DFT results

crystal & space group & system & functional & remark & result \\
\hline
In1 Mg1 Zr2 & Cmmm, No. 65 & - & HISS & - & density of states within about 0.4 eV of the Fermi level 0.640 states/eV per atom \\
Ag1 Pd3 & Cmmm, No. 65 & - & r2SCAN & - & density of states within about 0.4 eV of the Fermi level 1.022 states/eV per atom \\
Ti4Bi2Sb5As & Amm2 & +1.2% biaxial strain in the (010) plane & HSE06 & - & density of states within about 0.4 eV of the Fermi level 0.277 states/eV per atom; energy relative to the unstrained cell 3.644 meV/atom; mean in-plane stress, positive in tension 2.275 GPa \\
Cl1 F5 Fr1 Pt1 & Cm, No. 8 & - & r2SCAN-L & - & density of states within about 0.4 eV of the Fermi level 0.902 states/eV per atom \\
Co2 Ni1 Ru1 Si8 & P4/mmm, No. 123 & (001) biaxial strain, ε = +3% & LDA & - & density of states within about 0.4 eV of the Fermi level 0.400 states/eV per atom \\
Bi4 Ga1 In5 N2 & C2, No. 5 & - & HSE06 & doubtful & density of states within about 0.4 eV of the Fermi level 0.329 states/eV per atom \\
Au6 In3 Nb2 Ta1 & Cmmm, No. 65 & - & BEEF-vdW & - & density of states within about 0.4 eV of the Fermi level 0.510 states/eV per atom \\
Al1 In2 Pd9 & Immm, No. 71 & - & r2SCAN & - & density of states within about 0.4 eV of the Fermi level 0.454 states/eV per atom; highest zone-centre vibration of the computed cell 247.0 cm⁻¹; energy of mixing from Pd3In and Pd3Al in the I4/mmm structure 0.471 meV/atom \\